F-covered monoclinic ZrO₂(-111), 18.0 F atoms/nm², reaction Zr(OiPr)4* → Zr vacancy + Zr(OiPr)4(g) at a top Zr atom (originally bonded to 6 F; already out on the surface, 6.4 Å from its lattice site), in a rebuilt form of the surface, 1.33 nm² cell; r2SCAN+rVV10 (remark: not checked against measurements; includes a rearrangement of the surface; the surface has many rebuilt forms, and lower ones may exist; the surface is metastable, as it has a lower form); desorption energy of the etching product 4.14 eV